Calculated properties

r2SCAN molecular dynamics predicts that the recoil ejection of GaF2 from the surface of non-crystalline InGaZnO4 with OH, rearranged, then with added HF at an areal density of 6.9 nm⁻² (kick along the outward normal to the group GaF2 as a whole, which has 2 Ga-O bonds to the surface and whose Ga lies 1.08 Å below the highest atom, 1.16 nm² cell at 0 K, one trajectory after a recoil of 11.92 eV) (remark: a learned potential made the glass) has a sphere-integrated magnetic moment on the GaF2 fragment after 11.8 fs of 0.00 μB, a sphere-integrated magnetic moment on the GaF2 fragment after 23.8 fs of 0.00 μB, a sphere-integrated magnetic moment on the GaF2 fragment after 38.8 fs of 0.00 μB, a sphere-integrated magnetic moment on the GaF2 fragment after 56.8 fs of 0.00 μB, a sphere-integrated magnetic moment on the GaF2 fragment after 82.3 fs of 0.00 μB and a sphere-integrated magnetic moment on the GaF2 fragment after 113.8 fs of 0.51 μB.